the bcc Mo(110) / bcc W(110) junction, listed from the bottom up, strained by up to 0.3%, close-packed rows parallel / DFT (PBEsol) (remark: the same calculation in r2SCAN missed its lab check; an idealized interface) / W_ad of the Mo/W interface with Mo below: 6.74 J/m²
amorphous HfO2 with 6.7 F per nm², reaction Hf(py)* + 4 F* → Hf vacancy + HfF4(py)(g) (py = pyridine) at a top Hf atom (originally bonded to 5 F and 1 O), 1.19 nm² cell / RPBE//r²SCAN+rVV10 (remark: not checked against measurements; a state may be metastable; one patch of a glass that a learned potential made; the surface is metastable, as it has a lower form) / etch product desorption energy: 0.92 eV
SiBCN (amorphous, 8 at% H, model formula Si28B24N54C8H10), reaction B-N + NH3 → B-NH2 + H-N of one molecule with one B-N bond, attack on B bonded to 2 N and 1 C at one representative 1.45 Å bond, displacing N bonded to 1 B and 2 Si at 104° and 116° to the breaking bond / r²SCAN on r²SCAN+rVV10 geometries (remark: the same calculation in r2SCAN+rVV10 missed its lab check on reaction energies; the glass is a bond-switching model; other bonds change too; this glass's gap and easiest reactions may be those of defects; the attacked bond doesn't fully break) / overall reaction energy from the free gas molecule and guest-free glass to the product (negative if downhill): 0.48 eV
Si(100)-(2×1) with Cl-Si-Si-Cl surface dimers (one Cl per dimer atom), reaction aniline → NHPh* + H* (by N-H scission, opening one of the surface's Si-Si bonds), 1.18 nm² supercell, gas pressure 10 Pa / transition-state theory on r²SCAN+rVV10 (remark: this method missed its lab check on sticking probabilities; the product can fall back, so it assumes a further step that takes 1 s; with estimated vibrations) / log10 of net reaction events per site per second at 150 °C, disregarding competing reactions: -15.9 / log10 of net reaction events per site per second at 250 °C, disregarding competing reactions: -15.6 / log10 of net reaction events per site per second at 350 °C, disregarding competing reactions: -15.3 / log10 of net reaction events per site per second at 450 °C, disregarding competing reactions: -15.2
Ru(CO)3* → Ru(CO)2* + CO* on Ru(10-11) / RPBE//rev-vdW-DF2 (remark: this method puts whole depositions too far uphill; a ligand is bound by another atom than usual) / energy change of the surface reaction, each species adsorbed on its own: -0.59 eV
Si dangling bond back-bonded to two Si and one O near the interface of the Hf0.5Zr0.5O2/SiO2/Si(001) stack, 0.5 Å into the Si from interface 4, the lower (001) face of Si against SiO2, total charge 0, reaction: Si• + H2 → Si-H + H / r²SCAN+rVV10 + transition-state theory with a kT/h prefactor (remark: one path at one site in one model; the released atom ends up bonded, not free; the same calculation in HSE06 missed its lab check) / log10(k_f/s⁻¹) with zero-point energy correction at 125 °C: 1.1 / log10(k_f/s⁻¹) with zero-point energy correction at 400 °C: 6.1 / log10 k_r (s⁻¹, ZPE-corrected, T = 125 °C): -2.4 / log10 k_r (s⁻¹, ZPE-corrected, T = 400 °C): 4.1
monoclinic (P21/c) ZrO2 where Sc occupies 3.12% of the cation sites and F occupies 1.56% of the anion sites, no applied stress, one SQS realization with cell contents Zr31ScO63F / DFT (PBEsol) / tr(ε^S)/3 (static, relative): 20.3 / minimum principal static dielectric constant (clamped, constant strain): 16.8 / intermediate principal clamped static permittivity ε^S: 21.2 / largest principal low-frequency dielectric constant, clamped (fixed strain): 23.0
In-Ga-Zn oxide (amorphous, 1:3:2 metal atomic ratio), O atom (bonded to 1 Ga and 2 Zn; 3.14 Å from the defect) at interstitial H (charge -1; as H on metal; nearest metals Zn at 1.7 Å, In at 1.8 Å, Ga at 2.8 Å, In at 3.2 Å and Zn at 3.2 Å) / LAK on r²SCAN geometries (remark: such values missed their lab check; a learned potential made the glass; the structure isn't a minimum in HSE06; usually not the lowest form at this charge) / ¹⁷O QCC (C_Q): 4.45 MHz